Computed values

At the BEEF-vdW on rev-vdW-DF2 geometries level, an ordered monolayer of the alcohol C18H38O (R-OH → RO* + ½ H2, R = octadecyl) on clean Cu(111) (grafting density 5.21 molecules/nm², 2 per simulation cell) (remark: this kind of calculation missed its lab check; such changes were mostly too negative) shows a ΔWF upon coating of -1.31 eV.